Computed values

Pd₂HfLa [P4/mmm] by r2SCAN+SOC (remark: doubtful) → ⟨vF⟩ 4.273 10⁵ m/s
wurtzite ZnTe [P6₃mc], +4.5% uniaxial strain along [0001], other dimensions held by PBEsol → energy relative to the unstrained structure 14.90 meV per atom, uniaxial normal stress (compression negative) 4.076 GPa
MgAg2SiTe4 [I-42m] by EV93 → directionally averaged hole effective mass (harmonic mean) 0.311 mₑ
MgCd2Se3 [Cmc21], -2% biaxial strain in the (001) plane by PET-OMAD-S (machine-learned potential) → wavenumber of the lowest-lying optical phonon at the Brillouin zone centre (negative if imaginary) 31.35 cm^-1
PdGeS₄ [P2/m], on the lattice of PdGeSe4 by rVV10 → wavenumber of the lowest-lying optical phonon at the Brillouin zone centre (negative if imaginary) 95.77 cm^-1
HgLiKF₆ [P312] by HSE06 → ΔEf -1.69 eV/atom
WIn₆O₁₂ [R-3], +3% biaxial strain in the (0001) plane, other dimensions held by B3LYP → computed Eg 3.45 eV
AgAuCa₂ [P4/mmm] by r2SCAN → elastic Debye temperature θD 198.4 K
AlInPSb [Pmm2], -2% biaxial strain in the (001) plane by r2SCAN → cell length a 4.127 angstrom, lattice parameter b 4.200 angstrom, c 6.161 angstrom, crystallographic density Dx 4.580 g/cc, mean NN distance 2.511 angstrom, distance from phosphorus to the closest atom in its first coordination shell 2.421 angstrom
HgAu₂SiS₃Te [Cm], +2.25% biaxial strain in the (001) plane by HSE06 → computed minimum direct energy gap 1.073 eV, energy relative to the unstrained structure 3.114 meV per atom, half-trace of the in-plane stress tensor (compression negative) 0.788 GPa
CuAgF₆ [R-3] by r2SCAN (remark: without LO-TO splitting) → highest-frequency Γ mode without LO–TO splitting 514 cm^-1
ZnIrSr [P-6m2] by HSE06 → electronic density of states near the Fermi level (within about 0.2 eV) 0.295 states/eV per atom, ⟨vF⟩ 8.084 10⁵ m/s, Hill shear modulus 27.84 GPa, E_VRH 73.53 GPa, elastic stiffness coefficient c11 136.4 GPa, elastic stiffness coefficient c12 85.12 GPa